Simulation summary

HfO2 with the monoclinic P21/c structure, Ca acceptors on 3.12% of the cation sublattice, O-site vacancies (1.56%) providing charge compensation, lattice-matched to the polar phase's (111) plane under -1% biaxial strain, own minimum-energy orientation, cation disorder from a single Hf31CaO63 SQS; LDA (remark: not checked against measurements; the monoclinic phase is strongly distorted); total energy difference with respect to the Pca2_1 ferroelectric film 44.3 meV per formula unit
yttrium-doped tetragonal Hf0.5Zr0.5O2 (space group P42/nmc) with Y on 6.25% of its cation sites and compensating vacancies on 1.56% of its O sites, lattice-matched to the polar phase's (111) plane under +2% biaxial strain, own minimum-energy orientation, cation disorder from a single Hf15Zr15Y2O63 SQS; HSE06 on r2SCAN+rVV10 geometries (remark: the same calculation in r2SCAN+rVV10 missed its lab check; the tetragonal cell is distorted, and is tetragonal only on average); total energy difference with respect to the Pca2_1 ferroelectric film 11.0 meV per formula unit